Calculated properties

Within rMS-RPBEl, the (100) surface of Mo2RuNi (I4/mmm) (3.8 Å film) (remark: doubtful) is found to have a density of states within about 0.2 eV of the Fermi level of 0.997 states/eV per atom.
Cd substituting for Ga (6-fold site) in Ga2GeO5 (Pnnm) (1 in 8) was studied in HSEsol, where its calculated gap between filled and empty levels equals 0.000 eV.
Within PET-OMat-S (machine-learned potential), Cr2ZrS4 (C2/m) is found to have a formation energy of -0.96 eV/atom.
Within hybrid DFT (HSE06), a neutral nickel-on-scandium antisite defect in Heusler ScNi2Ga (supercell of 32 atoms) is found to have a density of states within about 0.4 eV of the Fermi level of 0.438 states/eV per atom.
Within DFT (r2SCAN), the (110) surface of Ba9Ga4 (I4/m) (9.4 Å film) is found to have a mean distance to the nearest neighbour of 3.465 Å, a distance between the film's outermost nuclei of 10.41 Å and a shortest distance between two atoms of 3.246 Å.
Within r2SCAN+D3(BJ), a two-dimensional crystal of InSbSe3 (P3m1) (2 layers thick) (remark: doubtful) is found to have an electron affinity of 4.34 eV.
AgAuCu4Ga2Te8 (Imm2) was studied in HISS, where its volume equals 27.3 Å³/atom.
Within N12, Cd substituting for Ti in D019 Ti3In (P63/mmc) (1 in 18) is found to have a substitution energy of 0.58 eV.